compound; case; method; remark; effective coordination number in cation layer 2 from the surface, averaged over both faces
free-standing β-Ga₂O₃ (001) slab (C2/m phase) with 6 cation layers; indexed on a 12.2 × 3.0 × 5.8 Å cell, at -2% biaxial strain, bare; r2SCAN+rVV10; not checked against measurements; 4.9